{"formula": "full-Heusler LiPd2Ge", "xc": "r²SCAN", "volume [Å³/atom]": 13.7}
{"formula": "CoMnO3", "sg": "R-3, no. 148", "xc": "r²SCAN+rVV10", "volume [Å³/atom]": 9.4}